AsGa3PSb (P3m1, no. 156), on the lattice of In3PAsSb by PBEsol (remark: without LO-TO splitting) => highest-frequency Γ mode without LO–TO splitting 268 1/cm